(110)-oriented chalcopyrite CdSiSb2 surface, d_slab = 6.7 Å by r2SCAN → valence band maximum below the vacuum level 4.99 eV
(110)-oriented monoclinic CrSrBaO4 surface (space group #11), d_slab = 8.0 Å by HSE06 → valence band maximum below the vacuum level 3.97 eV
(11-20)-oriented hexagonal Rb3OI surface (space group #194), d_slab = 11.6 Å by HSE06 → valence band maximum below the vacuum level 2.38 eV
(11-20)-oriented rhombohedral NbRbCl6 surface (space group #148), d_slab = 14.1 Å by N12-SX → valence band maximum below the vacuum level 8.34 eV
SnGeS2Se2 (space group Cm), sheet, 1 layer by LDA (remark: doubtful) → valence band maximum below the vacuum level 5.90 eV
rhombohedral PtSn3S8 (space group #166), freestanding sheet, number of layers: 1 by HSE06+D3 → valence band maximum below the vacuum level 7.10 eV
AuAsO4 (space group I-4), (100) surface, 12.1 Å film by PBEsol → valence band maximum below the vacuum level 7.83 eV
rutile MgF2 (space group P42/mnm), (110) surface, 9.8 Å film by PBEsol → valence band maximum below the vacuum level 8.77 eV
monoclinic Pt3TeS2Se3 (space group #8), freestanding sheet, number of layers: 1 by LDA (remark: doubtful) → valence band maximum below the vacuum level 5.54 eV
(010)-oriented orthorhombic AuKSe surface (space group #63), d_slab = 12.2 Å by HSEsol → valence band maximum below the vacuum level 4.94 eV
triclinic Zr2HfS3Te3 (space group #1), freestanding sheet, 2 layers thick by r2SCAN+D3(BJ) → valence band maximum below the vacuum level 5.14 eV
(110)-oriented cubic LiCsSeO4 surface (space group #216), d_slab = 5.8 Å by HSE06 → valence band maximum below the vacuum level 6.74 eV